Computed values

monoclinic sulfur hexafluoride
functional: r2SCAN+rVV10
Pugh's ratio B/G: 1.77
P-wave velocity VP: 2.77 km/s
S-wave velocity VS: 1.57 km/s
mean sound velocity vm: 1.75 km/s
Debye temperature: 228 K
minimum lattice contribution to the thermal conductivity: 0.63 W m⁻¹ K⁻¹

Ba2YInTe5 (Cmc2_1, No. 36)
functional: r2SCAN+rVV10
Pugh's ratio B/G: 1.80
P-wave velocity VP: 3.17 km/s
S-wave velocity VS: 1.79 km/s
mean sound velocity vm: 1.99 km/s
Debye temperature: 179 K
minimum lattice contribution to the thermal conductivity: 0.34 W m⁻¹ K⁻¹

AgMg2InSe4 (Cm, No. 8)
functional: r2SCAN+rVV10
Pugh's ratio B/G: 3.36
P-wave velocity VP: 3.80 km/s
S-wave velocity VS: 1.75 km/s
mean sound velocity vm: 1.98 km/s
Debye temperature: 197 K
minimum lattice contribution to the thermal conductivity: 0.46 W m⁻¹ K⁻¹

Y6ScIn5 (Immm, No. 71)
functional: r2SCAN
remark: metallic, and in good metals electrons carry most of the heat
Pugh's ratio B/G: 2.16
P-wave velocity VP: 4.03 km/s
S-wave velocity VS: 2.15 km/s
mean sound velocity vm: 2.41 km/s
Debye temperature: 239 K
minimum lattice contribution to the thermal conductivity: 0.52 W m⁻¹ K⁻¹